First-principles data

- Au4Mn in C2/m: r2SCAN+SOC (remark: not the ground state) magnetic moment 0.00 Bohr magnetons per atom [experiment: Au4Mn (I4/m): saturation moment per atom 0.83 μB (macroscopic magnetization)]
- CaCs2MgSe6Y2 in Amm2: r2SCAN0 calculated VBM–CBM gap 4.20 eV
- MgSn in P-6m2: rMS-RPBEl cell volume per atom 24.4 Å3/atom
- LaMg2Si2 in I4/mmm: r2SCAN density of states within about 0.2 eV of the Fermi energy 0.433 states/eV per atom, direction-averaged Drude plasma frequency 4.751 eV, in-plane Drude plasma frequency 3.348 eV, c-axis Drude plasma frequency 6.730 eV, direction-averaged ρλ 14.80 10⁻¹⁶ Ω m², basal-plane ρλ 27.04 10⁻¹⁶ Ω m²
- BeGeOs in I4mm: r2SCAN electron effective mass m* 0.47 m₀
- Li2H4O2BrI in Pmm2, -0.5% uniaxial strain along [001]: DD-RSH-CAM calculated Eg^dir 6.522 eV
- CoTiZn in Cmcm, on the lattice of ZrCoZn: MACE-MPA-0 (machine-learned potential) (remark: without LO-TO splitting) ω_max(Γ) 247 cm⁻¹
- Ga4In2P3Sb3 in P3m1: PBEsol cell volume per atom 26.0 Å3/atom
- NaLa2NbO6 in R3: r2SCAN total (electronic + ionic) dielectric constant 22.5
- AgAuCuSbTe4 in P222, on the lattice of AgAuCuVTe4: r2SCAN+SOC density of states within about 0.2 eV of the Fermi energy 0.714 states/eV per atom
- CsCuSe in Cmcm, +2.4% uniaxial strain along [100], other dimensions held: PBEsol E_strained − E_unstrained 1.399 meV per atom, σ_uniaxial (tensile > 0) 0.524 GPa
- AsPb4Sb3Sr2 in Cm: PBEsol cell volume per atom 32.7 Å3/atom
- CuGeSbTe in R3m, +1.2% shear strain between [0001] and [11-20]: PBEsol calculated VBM–CBM gap 0.00 eV
- MgPb2S3 in P3m1: HSE06 cell volume per atom 30.4 Å3/atom
- AlBGa2P4 in R3m: PET-OMAD-S (machine-learned potential) formation energy -0.28 eV/atom
- TiNi2In in Fm-3m: MACE-MPA-0 (machine-learned potential) cell volume per atom 14.4 Å3/atom
- Cd3Se3TeZn in Cm, +1.5% uniaxial strain along [100]: HSE06 lattice constant a 16.31 Å, unit-cell edge length b 4.313 Å, unit-cell edge length c 7.533 Å, density 5.472 g cm⁻³, nearest-neighbor distance averaged over all atoms 2.602 Å, shortest Te–X distance (X in the first shell) 2.649 Å
- Al2AsInP2 in Cm, on the lattice of InAl2P2Sb: PBEsol calculated VBM–CBM gap 1.23 eV
- S5SeSn6 in P-3m1: r2SCAN+SOC calculated Eg^dir 0.173 eV
- Sr2AlAsO6 in Fm-3m, -1% uniaxial strain along [111]: HSE06 calculated Eg^dir 3.365 eV
- RuSiV in P6_3/mmc: r2SCAN density of states within about 0.2 eV of the Fermi energy 0.620 states/eV per atom
- MoO6TiV2 in R3: revTPSS (remark: doubtful: the gap is so narrow that the bands may be crossed or inverted) calculated VBM–CBM gap 0.09 eV
- Pt3S4Te2 in C2/m: HSE06+D3(BJ) (remark: doubtful: it relaxed to a cell whose proportions differ from the given one's by over 8%) cell volume per atom 19.6 Å3/atom
- Al7Rh in P4/mmm: PBEsol bulk modulus 109 GPa